crystal  symmetry  case  functional  CBM depth below vacuum [eV]
LiCaBi  Pnma  (100) surface, 3.8 Å film  rMS-RPBEl  1.69
Sr2V2O7  -  (110) film, about 12 Å thick (on the ordered crystal's own axes)  HISS  2.16